First-principles data

1. Ni5O8 (space group R-3m, no. 166), T = 300 K: r²SCAN+U v_median of heat carriers along the axis of smallest κ 2.6 km s⁻¹, median τ of heat-carrying phonons along the direction of lowest κ 39 ps
2. BiSr3P (space group Pnma, no. 62): r²SCAN+rVV10 rms displacement u_rms of P along [100] at T = 298 K 0.101 Å, root-mean-square displacement of phosphorus atoms along b at 298 K 0.107 Å, rms displacement of P along c at 298 K 0.108 Å
3. Mg2V2O7 (magnesium pyrovanadate) (space group C2/c, no. 15): DFT-HSE06 optical permittivity ε_opt 3.22, optical refractive index 1.79, refractive index anisotropy (Δn) 0.065, optical reflectivity at photon energies below E_g 0.081, electronic polarizability 14.9 Å³ per formula unit
4. Zr6Pt7Al16 (space group Fm-3m): DFT-r2SCAN plasma frequency 2.7 eV, rms Fermi velocity 0.37 ×10⁶ m/s, ω_log 14 meV, ħω̄_2 21 meV, λ⟨(ħω)²⟩ 220 meV², phonon energy ħω where cumulative λ(ω) reaches λ/2 14 meV
5. MnZnBaTe3 (space group Cmcm, no. 63), T = 300 K: r²SCAN+rVV10 κ_ph ∥ a 1.3 W/(m·K), lattice thermal conductivity along the b axis 0.73 W/(m·K), lattice thermal conductivity along the c axis 0.54 W/(m·K)
6. Mo2CrLiO8 (space group P-1, no. 2): r²SCAN+U averaged Li self-IFC 38 N/m, averaged Cr self-IFC 350 N/m, averaged Mo self-IFC 913 N/m, averaged O self-IFC 271 N/m
7. AuAg2PS4 (space group Fmm2, no. 42): DFT-r2SCAN wavenumber of the most intense infrared band 563 cm^-1, band strength A of the most intense IR absorption 836 km/mol, total intensity of the IR-active modes 2407 km/mol, wavenumber of the highest-lying longitudinal polar phonon 595 cm^-1
8. CaV2O5 (space group Pmmn): r²SCAN+U mean α_L (1000 K) 11.8 ×10⁻⁶ K⁻¹
9. ZrMgN2 (space group Pnma, no. 62), T = 300 K: DFT-r2SCAN lattice thermal conductivity along the a axis within a single 100 nm grain 8.0 W/(m·K), b-axis κ_ph within one 100 nm crystallite 16 W/(m·K), lattice thermal conductivity along the c axis within a single 100 nm grain 6.1 W/(m·K)
10. SnMg2GeN4 (space group Pmn21, no. 31), CB electrons: r²SCAN + spin-orbit coupling 600 K Seebeck coefficient when doped to 1e+18 carriers per cubic centimeter -381 uV/K, 600 K Seebeck coefficient when doped to 1e+19 carriers per cubic centimeter -193 uV/K, 600 K Seebeck coefficient when doped to 1e+20 carriers per cubic centimeter -62 uV/K
11. PbGe4O9 (lead tetragermanate) (space group C2, no. 5): DFT-r2SCAN centre wavenumber of the strongest Raman band 552 cm^-1, % of total integrated Raman intensity in the dominant peak 20, scattering efficiency of the strongest Raman line 96 ×10⁻⁹ per cm per sr, Raman efficiency (total) 480 ×10⁻⁹ per cm per sr, mean optical dielectric constant 3.69
12. Na6S2O8ClF (space group Fm-3m, no. 225): DFT-r2SCAN gravimetric heat capacity at constant volume (298 K) 0.876 kJ/(kg K)